Computed values

compound  symmetry  method  energy above hull [meV/atom]  cohesive energy [eV/atom]  states at Fermi level [per eV per atom]  unenhanced Sommerfeld coefficient [mJ/(mol K²)]  density [g/cm³]  formation energy with spin-orbit coupling [eV/atom]
La4IrAg2  C2/m  r²SCAN  53  4.48  0.88  14.42  7.33  -0.391